{"formula": "clean Si(001)-2×1", "case": "band of the Ge-Si stretch of SiH2 bonded to C and Ge (one mode per cell) at the reacting site after the step SiH3CH3(g) → SiH2CH3* + H* (at neighbouring atoms of two dimers in one row (bare Ge and bare Ge)), 2.4 nm² cell", "xc": "PBEsol", "remark": "the product may have lower forms", "ν̃_harm [cm^-1]": 339}